DFT results

Within rev-vdW-DF2, Ru(dmbd)(CO)3 adsorbed on Al-terminated RuAl(100) precovered with 16.1 H per nm² (1.61 nm² cell, dmbd: 2,3-dimethylbutadiene) is found to have a shortest Ru-Al distance (adsorbate Ru, surface Al) of 2.84 Å, a shortest C-Al distance (adsorbate C, surface Al) of 2.05 Å, a shortest O-Al distance (adsorbate O, surface Al) of 1.96 Å, a max. Ru-C bond length (adsorbate) of 2.51 Å, a longest C–C bond in the adsorbed species of 1.52 Å and a max. C-O bond length (adsorbate) of 1.21 Å.